Calculated properties

Calculations on CeCoZn (space group P-62m) with DFT (PBE) yield a net magnetic moment of 0.00 μB per atom.
With r2SCAN meta-GGA, we obtain for TiCuAs (space group P-62m) a formation energy of -0.51 eV per atom.
With DFT (PBE), we obtain for Hf5IrAu4 (space group P4/n) a formation energy of -0.55 eV per atom.
Calculations on K2Ni2CoF9 (space group P3m1) with r2SCAN meta-GGA yield a volume of 12.7 Å³ per atom.
Calculations on LaAuAl (space group P-6m2) with r2SCAN meta-GGA yield a density of 8.26 g/cm³, an energy above competing phases of 38 meV/atom and a states at Fermi level of 0.80 per eV per atom.
Calculations on MnMoBr6 (space group R3) with r²SCAN+U+rVV10 yield a formation energy of -0.89 eV per atom.
With HSE06 hybrid DFT, we obtain for AgOCN (silver isocyanate) (space group P2_1/m) a calculated band gap of 4.44 eV.
Calculations on Cs2NaNiF6 (space group C2/m) with r²SCAN+U yield a calculated least direct gap of 1.02 eV.